- Mg5Ga2 (Ibam): DFT-r2SCAN elastic modulus c11 94.5 GPa, elastic modulus c12 28.8 GPa, elastic modulus c13 34.5 GPa, elastic modulus c22 87.7 GPa, elastic modulus c23 30.5 GPa, elastic modulus c33 79.5 GPa
- Hf6MnIn2 (No. 189): DFT-r2SCAN shear modulus G 55.8 GPa, Young's modulus 142 GPa, negative ratio of transverse to axial strain 0.27, ρ 11.8 g/cc, bulk modulus 105 GPa, A_U 0.24
- BaAu2Ga2Sn (No. 164): DFT-r2SCAN average volume per atom 24 Å³/atom
- CaLa2Pt (R3m): DFT-r2SCAN Fermi-level DOS projected onto Ca 3d orbitals (per eV per Ca atom) 0.43, Fermi-level DOS projected onto La 5d orbitals (per eV per La atom) 0.80, Fermi-level DOS projected onto La 4f orbitals (per eV per La atom) 0.073, Fermi-level DOS projected onto Pt 5d orbitals (per eV per Pt atom) 0.056
- CsPrCdSe3 (No. 63): r²SCAN+rVV10 average volume of cesium atoms by Bader partitioning 38.6 Å^3, average volume of praseodymium atoms by Bader partitioning 20.6 Å^3, average volume of cadmium atoms by Bader partitioning 20.6 Å^3, average volume of selenium atoms by Bader partitioning 39.0 Å^3
- WFe2Ni6 (No. 12): DFT-r2SCAN computed VBM–CBM gap 0.0 eV
- Sc2IrCu (No. 123): DFT-r2SCAN spectral width of the hyperbolic regime 0.00 eV, absorptive part ε_2 of the interband dielectric function averaged from 800 to 2500 nm 27
- Zr13S24 (No. 2): DFT-r2SCAN B_0 40 GPa
- C4H8CuF2N2O2 (No. 14): r²SCAN+rVV10 principal component of the electric field gradient at the nitrogen site -9.56 ×10²¹ V/m², η_Q(N) 0.48, absolute value of the nuclear quadrupole coupling constant of nitrogen 4.72 MHz, max. NQR freq. (N) 4.11 MHz, principal component of the electric field gradient at the copper site -21.6 ×10²¹ V/m², η_Q(Cu) 0.34
- Na2Ru3O8 (No. 12): DFT-r2SCAN electron DOS mass m_de 11 m₀, effective DOS N_c (T = 300 K) 9.8e+20 cm⁻³, energy offset of the next same-spin conduction band 0.00 eV, hole eff. mass 2.1 m₀, hole DOS mass m_dh 2.6 m₀, hole effective density of states (Nv) at 300 K 1.1e+20 cm⁻³
- Y5CoTe4 (No. 87): r²SCAN+rVV10 average volume per atom 28 Å³/atom
- SrPd3O6 (No. 65): DFT-HSE06 computed smallest direct band-gap energy E_g,dir 1.08 eV, computed band gap with SOC 1.02 eV, computed direct band gap with SOC 1.08 eV
- Cs2Cu(CO3)2 (Fdd2): r²SCAN+U minimum carbon–oxygen bond distance d_min 1.26 angstrom, minimum copper–oxygen bond distance d_min 1.93 angstrom, minimum cesium–oxygen bond distance d_min 3.02 angstrom
- Rb5Np2F12 (P-1): r²SCAN+U net magnetic moment μ 0.4 Bohr magnetons per atom
- ordered Ba0.5Ca0.5CuP (No. 164): DFT-r2SCAN minimum copper–phosphorus bond distance d_min 2.37 angstrom, minimum calcium–copper bond distance d_min 3.04 angstrom, minimum barium–phosphorus bond distance d_min 3.33 angstrom
- TlPuO3 (No. 227): DFT-r2SCAN Pu-site μ_spin magnitude (incl. SOC) 2.69 μB, total spin moment (SOC included) 2.85 μB per formula unit